- interstitial hydrogen near the SiO₂/Si(110) heterointerface, d = 0.3 Å into Si from interface 1, 1-fold Si coordination for q = +1, 1-fold for q = -1: r2SCAN meta-GGA (remark: one site in one model; the same calculation in HSE06 missed its lab check) thermodynamic charge-state transition energy (+1/-1) from the top of the silicon valence band 0.67 eV
- interstitial H near the interfaces of the HfO₂/SiO₂/Si(110) structure, 6.5 Å into the Si from interface 1, the upper (110) face of Si against SiO₂, bonded to 2 Si at charge +1, bonded to 1 Si at charge -1: TASK (remark: one site in one model; a metastable level in HSE06; the same calculation in HSE06 missed its lab check) thermodynamic charge-state transition energy (+1/0) from the top of the silicon valence band 0.77 eV, thermodynamic charge-state transition energy (0/-1) from the top of the silicon valence band 0.50 eV